First-principles data

Calculations on VTaC2 (P4mm, #99) with PET-OMAD-S (machine-learned potential) yield a compression modulus of 293 GPa.
Calculations on 3R-WS2 (R3m, #160) (+0.5% axial strain in the [11-20] direction) with r²SCAN+rVV10 yield a calculated minimum vertical band gap of 1.948 eV. Measurements on unstrained WS2 (3R, R3m) find a smallest direct gap of 2.06 eV (77 K, A exciton transition energy, exciton binding not added).
With HSE06 hybrid DFT, we obtain for Co2CdGe2 (P-3m1) a calculated energy gap of 0.0 eV.
Calculations on CoWMo6 (C2/m, #12) with PBEsol+DMFT (remark: not the ground state) yield a maximum dynamically screened moment of a d shell in the paramagnetic state of 0.972 μB, a maximum instantaneous local moment of a d shell of 1.751 μB and a mass enhancement factor of 1.772.
With HSE06 hybrid DFT, we obtain for Ti5Mo (P-3m1) a calculated energy gap of 0.0 eV.
With HSE06 hybrid DFT, we obtain for ZrW2S5Se (Cm, #8) (remark: doubtful: it includes the strain energy of another functional's geometry) a formation energy per atom of -0.9 eV per atom.
Calculations on Sc6InN7 (I4/mmm) with PET-OMAD-S (machine-learned potential) yield a formation energy per atom of -1.8 eV per atom.
With GGA-PBEsol, we obtain for In3GaN3Sb (R3m, #160) (remark: without LO-TO splitting) a top zone-centre optical mode of 599 cm^-1.
Calculations on Rb2CsTcO4 (I-4) with GGA-PBEsol (remark: doubtful) yield a static dielectric constant κ of 10.
Calculations on CsScSeTe (R3m, #160) with GGA-PBEsol yield a static dielectric constant κ of 17.
With GGA-PBEsol, we obtain for KNa2BiBr6 (R3, #146) (+1.6% (0001) biaxial strain, out-of-plane dimension fixed) an energy relative to the unstrained structure of 1.813 meV/atom and an average of the two in-plane principal stresses (tension taken as positive) of 0.525 GPa.
Calculations on Ca2CuO3 (Immm) (+1.5% uniaxial strain along [001], other dimensions held) with DFT-LDA yield a DOS within ~0.2 eV of EF of 0.123 states/eV per atom.
With AM05, we obtain for cubic CaZrF6 an atomic volume of 19 A^3/atom.
Calculations on Ca2OSe (I-42d, #122) with GGA-PBEsol yield a formation energy per atom of -2.3 eV per atom.
Calculations on MgTaCo2 (P4/mmm, #123) (-0.8% (001) biaxial strain) with r²SCAN+rVV10 yield a DOS within ~0.2 eV of EF of 0.455 states/eV per atom, an average Fermi velocity of 3.983 10⁵ m/s, a spin polarization ratio near the Fermi energy of 49.69 %, a highest spin magnetic moment among all atomic sites of 0.970 μB, an energy relative to the unstrained structure of 1.894 meV/atom and an average of the two in-plane principal stresses (tension taken as positive) of -2.612 GPa.
With GGA-PBEsol, we obtain for CdSiN2 (I-42d) (at 20 GPa) (remark: doubtful: two programs disagree under PBEsol) a Δn (ne − no) of -0.064.
With r2SCAN meta-GGA, we obtain for K6B2SbAsP2 (P1, #1) a direction-averaged hole mass mh (harmonic mean) of 1.160 m_e, a highest zone-center phonon frequency of the computed cell of 1061 cm^-1 and an enthalpy of mixing ΔH_mix from the P1 end members K6B2AsP3 and K6B2Sb3As of 0.118 meV/atom.
Calculations on TaNb2Mn (Immm, #71) with MACE-MPA-0 (machine-learned potential) yield a compression modulus of 213 GPa.
Calculations on PdSnTe4 (C2/m, #12) with HSE06+D3(BJ) yield a formation energy per atom of -0.3 eV per atom.
Calculations on stannite Cu2HgSiTe4 (I-42m) (+2% biaxial strain in the (110) plane) with PET-MAD-S 1.6+D3(BJ) (machine-learned potential) yield an energy relative to the unstrained structure of 7.021 meV/atom and an average of the two in-plane principal stresses (tension taken as positive) of 1.950 GPa.
Calculations on bismuthinite (Bi2S3) (Pnma) (-2.4% uniaxial strain along [001]) with PET-OMat-S+D3(BJ) (machine-learned potential) (remark: without LO-TO splitting) yield a top zone-centre optical mode of 296 cm^-1.
Calculations on TaNbW6 (P4/mmm, #123) with GGA-PBEsol yield an atomic volume of 16 A^3/atom.
With GGA-PBEsol, we obtain for Nb5Sn (P2/m, #10) (remark: doubtful: it relaxed to a cell whose proportions differ from the given one's by over 8%) a DOS within ~0.4 eV of EF of 0.843 states/eV per atom.
With MS-PBEl, we obtain for Ti6N (P-31m, #162) (+0.5% (0001) biaxial strain) a calculated energy gap of 0.0 eV.